r2SCAN meta-GGA gives monoclinic Al7NiAg7SiTe16(001) (space group P2) (NM calculation) a surface energy σ of 0.30 J/m2.

r2SCAN+rVV10 predicts that triclinic Bi15NaO8F32(100) (space group P1) has a surface energy σ of 0.45 J/m2.

r2SCAN meta-GGA predicts that the (10-10) surface of TiOs3Si2 (space group P-3m1) has a surface energy σ of 2.60 J/m2.

r2SCAN meta-GGA gives hexagonal MoScGe(20-21) (space group P-62m) (remark: perhaps lowered by a distortion) a surface energy σ of 1.69 J/m2.

r2SCAN meta-GGA predicts that cubic TaRhSrBaO6(111) (space group F-43m) has a surface energy σ of 1.67 J/m2.

r2SCAN meta-GGA gives B2 ZnLa(110) a surface energy σ of 0.83 J/m2.

r2SCAN+rVV10 predicts that triclinic Te7O6F30(011) (space group P-1) has a surface energy σ of 0.16 J/m2.

r2SCAN meta-GGA gives tetragonal Ga4ZnBeIr6(113) (space group P4mm) a surface energy σ of 1.91 J/m2.

r2SCAN+rVV10 gives the (010) surface of NdAgCl4 (space group P-1) a surface energy σ of 0.24 J/m2.

r2SCAN meta-GGA gives tetragonal WTaSi4(001) (space group P4/mmm) a surface energy σ of 2.44 J/m2.

r2SCAN meta-GGA predicts that tetragonal Sn2CdMgAs4(121) (space group I-4) has a surface energy σ of 0.65 J/m2.

r2SCAN+rVV10 gives orthorhombic Cd3Cs2S4(100) (space group Pnma) a surface energy σ of 0.37 J/m2.

r2SCAN meta-GGA gives triclinic MoAl6InAg8F32(101) (space group P-1) (remark: perhaps lowered by a distortion) a surface energy σ of 0.57 J/m2.

r2SCAN meta-GGA predicts that the (301) surface of Na3SrNb4O12 (space group Im-3) has a surface energy σ of 1.34 J/m2.

r2SCAN+U+rVV10 predicts that O3-type sodium ferrite(10-14) has a surface energy σ of 0.90 J/m2.

r2SCAN meta-GGA predicts that rhombohedral V3NiO6(10-14) (space group R3) has a surface energy σ of 1.25 J/m2.